a regular In-O bond near the interface of amorphous Al2O3 on amorphous In3GaZn2O8, 1.7 Å into the amorphous In3GaZn2O8 from interface 1, total charge 0, reaction: among the atoms of In-O + HF, a step that breaks In-O, Zn-O, O-Al and O-H and forms Ga-F, In-O, In-O and O-H; RPBE (remark: one path at one site in one model; a more direct path may be much lower; not checked against measurements); saddle-point energy relative to the neutral site and HF at infinite separation: 1.55 eV
regular homopolar Ge-Ge bond near the GeO2/Ge(001) interface, 1.1 Å into the Ge from interface 1, total charge 0, reaction: Ge-Ge + HF → Ge-F + H-Ge; RPBE (remark: one path at one site in one model; more than one step, with one saddle converged; not checked against measurements); saddle-point energy relative to the neutral site and HF at infinite separation: 2.75 eV
an O vacancy near the interface of HfO2/SiO2 on Si(001), 2.6 Å into the amorphous SiO2 from interface 1, the upper (001) face of Si against SiO2, total charge 0, reaction: among the atoms of Si-Si + HF, a step that breaks F-H and forms Hf-O, O-Hf, Si-H and Si-F; HISS (remark: one path at one site in one model; a more direct path may be much lower; not checked against measurements); saddle-point energy relative to the neutral site and HF at infinite separation: 1.31 eV
vacant O site near the interface of (001)-oriented monoclinic HfO2 on amorphous SiO2, 2.2 Å into the amorphous SiO2 from interface 1, total charge 0, reaction: among the atoms of Si-Si + HF, a step that breaks Hf-F, O-Si, Si-F, Si-O and Si-H and forms Si-H and Si-F; HSE06 (remark: one path at one site in one model; a more direct path may be much lower; not checked against measurements); saddle-point energy relative to the neutral site and HF at infinite separation: -1.07 eV